Computed values

r²SCAN + SOC predicts that K2N2SO5 (Pnma, No. 62) has a valence-band spin splitting Δ_v of 0.00 meV, a valence-band spin-splitting coefficient α of 0.00 eV Å, a magnitude of the conduction-band spin splitting of 0.00 meV and a CB spin-splitting coefficient α of 0.00 eV Å.
DFT (r2SCAN) predicts that MgZrPd2Cu2Al2 (P-4m2, No. 115) has a volume-normalised absorption cross-section of a small spherical particle in water over 400–700 nm of 18 μm²/μm³ and a volume-normalised absorption cross-section of a small spherical particle in water over 700–1350 nm of 6.6 μm²/μm³.
r²SCAN+rVV10 predicts that Rb2CuAlP2 (Ibam, No. 72) has an Al–P nearest-neighbor distance of 2.42 Å, a Cu–P nearest-neighbor distance of 2.50 Å and a Rb–P nearest-neighbor distance of 3.23 Å.
r²SCAN shifted to the HSE06 gap gives BeSeO3·H2O (P212121, No. 19) a long-wavelength refractive index of 1.70, a high-frequency dielectric constant of 2.89, a refractive index at 589 nm of 1.72, a Δn (long-wavelength limit) of 0.105, a birefringence at a wavelength of 589 nm of 0.112 and a ν_d of 49.
r²SCAN+rVV10 gives Rb2YNpS4 (P2/m) a total magnetic moment per atom of 0.00 μB per atom.
r²SCAN+U gives Sr2V(BO3)2 (R-3m, No. 166) a calculated minimum direct energy gap of 2.36 eV.
r²SCAN+rVV10 gives C30H36Br2N2O4 (P-1, No. 2) an electron effective mass at 5° from the b axis of 1.8 m_0 and an electron effective mass in a direction tilted 5 degrees from the a axis of 42 m_0.
DFT (r2SCAN) predicts that ScRhIn (Pnma, No. 62) has a perceptual lightness L* of 79, a redness (a*) of 0.00, a CIE b* of 1 and a chroma (C*_ab) of 1.
DFT (r2SCAN) predicts that ScZrPtGa (Amm2, No. 38) has a mean Sc Bader volume of 11.0 Å3, a mean Zr Bader volume of 15.6 Å3, a mean Pt Bader volume of 27.6 Å3 and a mean Ga Bader volume of 22.0 Å3.
r²SCAN+rVV10 predicts that Na2ThTe3 (C2/m, No. 12) has a mean Na Bader volume of 10.2 Å3, a mean Th Bader volume of 23.9 Å3 and a mean Te Bader volume of 51.0 Å3.
DFT (r2SCAN) gives VMo15 (Cmmm, No. 65) a V–Mo nearest-neighbor distance of 2.70 Å and a distance between nearest molybdenum atoms of 2.71 Å.
DFT (r2SCAN) predicts that LaY3Pd2 (Pmc21, No. 26) has a resistivity–mean free path product along the worst axis of 34.9 ×10⁻¹⁶ Ω m².
r²SCAN+rVV10 predicts that MgZn2Br6·6H2O (Immm, No. 71) has a mean Mg Bader volume of 4.6 Å3, a mean Zn Bader volume of 13.8 Å3, a mean O Bader volume of 18.6 Å3, a mean H Bader volume of 2.4 Å3 and a mean Br Bader volume of 39.1 Å3.
r²SCAN+U gives LiNi2O4 (Imma, No. 74) an effective electron mass in the a direction of 1.6 m_0, a m_e* along b of 2.6 m_0 and an electron effective mass along the c axis of 6.6 m_0.
DFT (r2SCAN) gives Sc2ZrZn2 (P4/mbm) a g(E_F) of 0.78 per eV per atom.
DFT (r2SCAN) gives RhPd4Au (C2/m) a resistivity–mean free path product along the worst axis of 12.2 ×10⁻¹⁶ Ω m² and a spin polarization of the current of 25 %.